First-principles data

magnetite (Fe3O4) | PBEsol+SOC (remark: doubtful: the run may have ended in a false, metastable or unconverged electronic or spin state) | magnetic moment per atom: 1.83 Bohr magnetons per atom [experiment: saturation moment per atom = 0.586 μB (inverse spinel, low temperature)]
InGa5As3Sb3 in P3m1, no. 156, (0001) biaxial strain, ε∥ = +2.4%, ε⊥ = 0 | PET-MAD-S 1.6 (machine-learned potential) (remark: without LO-TO splitting) | top zone-centre optical mode: 252 1/cm
SrAgI2Br in C2 | r2SCAN | mean distance between the strontium site and the 8 closest atoms: 3.485 Å
SrGdO4 in Cm, on the lattice of SrLaO4 | LDA+U | spin polarization P close to the Fermi level: 95.89 % | largest local magnetic moment (spin contribution): 6.859 μB
Sc2PBi in P6_3/mmc, no. 194, at 1 GPa | HISS | theoretical bandgap: 0.00 eV
ordered ScAs0.75Sb0.25 in Cmmm, no. 65 | PET-OMAD-S (machine-learned potential) | bulk modulus B: 81 GPa
CdPb3TeSSe2 in Amm2 | PBEsol | theoretical bandgap: 0.00 eV
PtPdSe4 in C2/m, no. 12, (100) plane strained biaxially by +0.75% | mTASK | density of states within about 0.2 eV of the Fermi energy: 0.266 states/eV per atom
Rb2Pd3Se4 in Fmmm, no. 69 | r2SCAN | cell volume per atom: 27.4 Å³/atom
W2CrMo3 in Amm2, no. 38 | HSE06 | theoretical bandgap: 0.00 eV
MgCdO2 in R-3m | HSE06 | theoretical bandgap: 2.87 eV
B3P2N in P3m1, no. 156 | evGW@r2SCAN | theoretical bandgap: 1.54 eV
BAl2As3 in P3m1 | PBEsol | cell volume per atom: 19.8 Å³/atom
ordered Hg0.25Zn0.75Se in P-43m, no. 215, in the HgZn3S4 lattice | Stillinger-Weber (force field) | lowest ω_opt(Γ) (< 0 if imaginary): 102.0 1/cm
ordered Mg0.5Hg0.5S in Pmc2_1, no. 26 | PBEsol (remark: without LO-TO splitting) | top zone-centre optical mode: 348 1/cm
CaScS2 in P4/mmm, no. 123, in the CaYS2 lattice | LDA+SOC | density of states within about 0.2 eV of the Fermi energy: 0.429 states/eV per atom | mean carrier speed at the Fermi energy: 5.307 10⁵ m/s
D03-ordered Fe3Al, (001) plane strained biaxially by +2% | SevenNet-0 (machine-learned potential) (remark: without LO-TO splitting) | top zone-centre optical mode: 333 1/cm
Na2MoBr6 in R-3, no. 148, -1.5% [11-20] uniaxial strain | rVV10 | magnetic moment per atom: 0.22 Bohr magnetons per atom
AgAuAl2O4 in P-6m2, +1% uniaxial strain along [0001] | HSE06 | theoretical direct band gap: 2.845 eV
NiSi in Pmmn, no. 59, in the NiAl lattice | r2SCAN | bulk resistivity at room temperature: 14.9 micro-ohm cm [experiment: NiSi (Pnma): resistivity = 20.3 μΩ cm (bulk material, depends strongly on preparation)]
SrGeF6 in Fm-3m, no. 225, (111) plane strained biaxially by +1.2% | r2SCAN | energy relative to the unstrained structure: 0.571 meV per atom | average in-plane normal stress (+ tensile, − compressive): 0.411 GPa
TaNbRh4Al6 in I4/mmm, no. 139 | rev-vdW-DF2 | ΔEf: -0.77 eV per atom
Li2O in P4_2/mnm, no. 136, +0.75% [100] uniaxial strain | PBEsol | lowest ω_opt(Γ) (< 0 if imaginary): 151.1 1/cm | average lattice thermal conductivity at 300 K: 18.64 W/m·K | lattice thermal conductivity perpendicular to the c axis at 300 K: 15.07 W/m·K | κL,c(300 K): 25.79 W/m·K | isotropic average of the lattice thermal conductivity tensor at 300 K in the absence of isotopic disorder: 19.22 W/m·K
Ta2CrMn2Re in C2/m, no. 12 | AM05 | theoretical bandgap: 0.00 eV
TiSi3C4 in R3m, no. 160 | HSE06 | elastic constant C13: 84.11 GPa | elastic constant C33: 484.6 GPa | elastic constant C44: 42.15 GPa | ν_VRH: 0.300
Nb2TiSnS8 in P-1, no. 2, +1.5% [001] uniaxial strain | r2SCAN+D3(BJ) | lowest ω_opt(Γ) (< 0 if imaginary): -38.69 1/cm
Zr2CoIr3In2 in C222, no. 21, (010) biaxial strain, ε∥ = +3%, ε⊥ = 0 | r2SCAN (remark: without LO-TO splitting) | top zone-centre optical mode: 226 1/cm
InAl2NAs2 in P3m1, no. 156, (0001) plane strained biaxially by -1% | PBEsol (remark: without LO-TO splitting) | top zone-centre optical mode: 672 1/cm
Pt3O8 in R-3, no. 148 | LDA | density of states within about 0.4 eV of the Fermi energy: 0.615 states/eV per atom
BaPb2SnTe4 in P4/mmm | PBEsol | bulk modulus B: 40 GPa
PbZn4Te5 in Imm2, no. 44 | r2SCAN | cell volume per atom: 31.6 Å³/atom
PtF3 in R-3c | r2SCAN | lowest ω_opt(Γ) (< 0 if imaginary): 107.4 1/cm